{"compound": "Sn₄As₃", "space_group": "#166", "system": "neutral V_As (site 1 of 2), 28-atom cell", "method": "LAK", "average DOS within approximately ±0.4 eV of the Fermi level [states/eV per atom]": 0.285}
{"compound": "HfSeTe", "system": "Cl_Te in a sheet, 8.33% Cl", "method": "DFT-PBEsol", "remark": "doubtful", "average DOS within approximately ±0.4 eV of the Fermi level [states/eV per atom]": 0.216}
{"compound": "tetragonal BiOBr", "space_group": "P4/nmm", "system": "sheet, 3 layers", "measured": "BiOBr (P4/nmm): ionisation energy 5.94 eV (as-prepared powder, UPS)", "method": "r2SCAN+D3(BJ)", "VBM depth below vacuum [eV]": 7.42}
{"compound": "ordered Sc₀.₄In₀.₂Al₀.₄N", "space_group": "#160", "system": "neutral V_In, 40-atom cell, from the pure elements", "method": "DFT-PBEsol", "E_form [eV]": 4.19}